When a surface Ru atom (bonded to O and 9 Ru, and to Br of the adsorbate; 1.1 Å below the adsorbate-free surface's top heavy atom; one of 3 alike) beside reacted HBr (split into Br (on Ru) and H (on Ru)) on Ru(0001), with a quarter layer of O in hcp hollows (2×2) (coverage 0.99 per nm²) is calculated with RPBE ΔSCF on r2SCAN+rVV10 geometries (remark: other products may be lower), the ruthenium 3d5/2 electron binding energy below the Fermi level after calibration against a single experimental peak is 280.18 eV and the Ru 3d5/2 core-level shift with respect to the substrate line is 0.19 eV.